Computed values

Crystal	System	Theory	Remark	Result
amorphous In-Zn oxide (In:Zn = 5:1)	In atom (bonded to 5 O at 2.02 to 2.36 Å), defect-free, quenched sample 4	LAK on r2SCAN geometries	such values missed their lab check, which had only other elements; a learned potential made the glass; the sign means little, as η is near 1	¹¹⁵In C_Q 323 MHz
Ti_Al substitutional defect at the coincidence-site interface of Al₃Sc(111) and TiN(111), the latter N-terminated	one solute atom per 0.87 nm², matched at 1:4 surface cells, rotated by 0°, TiN strained by -3.4% and -3.4%	r²SCAN	this method missed its lab check; an idealized interface, with no sites tried inside the TiN; the conductor would break within itself first	Rice-Wang change in cleavage work per impurity atom (negative when embrittling), impurity left on the Al₃Sc side of the cleaved interface 1.61 eV; change in ideal work of separation per unit area on solute segregation, solute remaining on the Al₃Sc surface 0.30 J/m²
zinc-blende boron nitride	Siᵢ defect	r²SCAN	the guest may have taken a host atom's site; may be far off, from a poor partition	net atomic charge of Si from Bader analysis, defect charge state +1 3.15 e; net atomic charge of Si from Bader analysis, defect charge state -1 3.15 e
hydroxylated α-Al₂O₃(0001) surface bearing 15.3 bridging OH per nm²	reaction O-H* + Sn(iPr)(NMe2)3 → O-Sn(iPr)(NMe2)2* + HNMe2 (first ligand exchange), 1.37 nm² cell	HSE06-D3(BJ)//r2SCAN+rVV10	not checked against measurements	ΔE_ads of the pre-reaction complex (negative when bound) -1.41 eV; reaction energy after byproduct desorption, relative to the separated reactants -1.36 eV; energy of the separated products relative to the separated reactants for the best site identified -1.55 eV; energy of reaction with all products still adsorbed, relative to the isolated reactants -0.68 eV